{"formula": "tetragonal perovskite BaTiO3", "case": "Mn_i", "xc": "r2SCAN", "remark": "the perfect host is probably unstable at 0 K", "manganese Bader net charge at a total defect charge of +3 [e]": 1.61, "manganese Bader net charge at a total defect charge of +2 [e]": 1.28}